With PBEsol, we obtain for the (112̄0) surface plane of CdHgSSe (P3m1) (4.3-Å-thick slab) (remark: doubtful: it includes the strain energy of another functional's geometry) a surface energy of 0.21 J/m2. With PET-OMat-S (machine-learned potential), we obtain for the (10-10) surface of hcp Ru (P63/mmc) (4.6 Å film) a surface energy of 2.81 J/m2. With PBEsol, we obtain for the (110) surface plane of ordered Cs₀.₅K₀.₅F (P4/mmm) (11.4-Å-thick slab) a surface energy of 0.09 J/m2. With r²SCAN, we obtain for the (100) surface of MgZn2Te3 (Imm2) (4.4 Å film) a surface energy of 0.27 J/m2. With PBE, we obtain for the (010) surface plane of PdNiSi₂ (Pmc2₁) (17.5-Å-thick slab) (remark: doubtful: it includes the strain energy of another functional's geometry) a surface energy of 1.72 J/m2. With PBEsol, we obtain for the (112̄0) surface plane of Hg₄ZnSeTe₄ (R3m) (4.5-Å-thick slab) a surface energy of 0.15 J/m2. Calculations on the (110) surface of L10 NiPt (P4/mmm) (9.5 Å film) with PBEsol yield a surface energy of 2.45 J/m2. With r²SCAN, we obtain for the (101̄0) surface plane of 3R-AgGaO₂ (3.5-Å-thick slab) (remark: doubtful: it includes the strain energy of another functional's geometry) a surface energy of 1.89 J/m2. Calculations on the (001) surface plane of ZrSi₂ (Fddd) (8.9-Å-thick slab) with PET-OMAD-S (machine-learned potential) yield a surface energy of 1.71 J/m2. With r²SCAN, we obtain for the (101̄0) surface plane of Tl₄V₂O₇ (P3̄m1) (15.8-Å-thick slab) a surface energy of 0.27 J/m2. With PBEsol, we obtain for the (100) surface plane of TiIrO₄ (Cmmm) (6.4-Å-thick slab) a surface energy of 1.29 J/m2. With PBEsol, we obtain for the (001) surface plane of rutile MgF₂ (P4₂/mnm) (13.7-Å-thick slab) a surface energy of 1.03 J/m2. Calculations on the (10-10) surface of w-BN (P63mc) (11.0 Å film) with non-SCC DFTB+LJ (tight binding) yield a surface energy of 1.16 J/m2. Calculations on the (001) surface of Cu2Zn (Cmcm) (9.2 Å film) with revPBE+D3(BJ) (remark: doubtful: it includes the strain energy of another functional's geometry) yield a surface energy of 2.60 J/m2. With Stillinger-Weber (force field), we obtain for the (101̄0) surface plane of Zn₃SSe₂ (P6₃mc) (10.3-Å-thick slab) a surface energy of 0.87 J/m2. Calculations on the (001) surface plane of C49-TiSi₂ (3.6-Å-thick slab) with PBEsol yield a surface energy of 1.95 J/m2. Calculations on the (001) surface plane of scheelite-type HfGeO₄ (7.9-Å-thick slab) with PBE yield a surface energy of 0.92 J/m2. Calculations on the (100) surface plane of CaPd₂Si₂ (I4/mmm) (8.3-Å-thick slab) with PBEsol yield a surface energy of 1.34 J/m2. Calculations on the (010) surface of W3Mo2Si10 (Fmmm) (7.8 Å film) with WC yield a surface energy of 2.70 J/m2. Calculations on the (100) surface of KLaTi2O6 (I-42m) (11.1 Å film) with SevenNet-l3i5 (machine-learned potential) yield a surface energy of 0.72 J/m2. With MEAM (force field), we obtain for the (101̄0) surface plane of hcp Y (6.2-Å-thick slab) a surface energy of 1.58 J/m2. Calculations on the (0001) surface plane of 4H-Au (P6₃/mmc) (16.8-Å-thick slab) with PBE yield a surface energy of 0.94 J/m2. In the lab, Au (Fm-3m) shows a mean surface energy of 1.35 J/m². With WC, we obtain for the (10-10) surface of ZrTi2 (P6/mmm) (8.1 Å film) (remark: doubtful: it includes the strain energy of another functional's geometry) a surface energy of 2.22 J/m2. With PBEsol, we obtain for the (101̄1) surface plane of BaGe₃ (P6₃/mmc) (11.5-Å-thick slab) a surface energy of 0.49 J/m2. With LDA, we obtain for the (001) surface plane of WMo₂ (Fmmm) (13.3-Å-thick slab) (remark: doubtful: it includes the strain energy of another functional's geometry) a surface energy of 3.33 J/m2. Calculations on the (112̄0) surface plane of CoAg (P6̄m2) (6.7-Å-thick slab) with EAM (force field) yield a surface energy of 1.29 J/m2. Calculations on the (100) surface plane of InBi (P4/nmm) (5.0-Å-thick slab) with PBE yield a surface energy of 0.28 J/m2. With PBE, we obtain for the (100) surface plane of TaNiAl₂ (I4̄m2) (3.8-Å-thick slab) a surface energy of 1.74 J/m2. Calculations on the (101̄0) surface plane of w-AlN (8.1-Å-thick slab) with SevenNet-0+D3(BJ) (machine-learned potential) yield a surface energy of 2.53 J/m2. Calculations on the (110) surface plane of B2 PtAl (13.0-Å-thick slab) with MEAM (force field) yield a surface energy of 1.85 J/m2. With SevenNet-l3i5 (machine-learned potential), we obtain for the (110) surface plane of ordered Mg₀.₅Zn₀.₅O (P4/mmm) (4.3-Å-thick slab) a surface energy of 0.70 J/m2. With LDA, we obtain for the (112̄0) surface plane of TlNaF₂ (R3̄m) (5.2-Å-thick slab) a surface energy of 0.55 J/m2.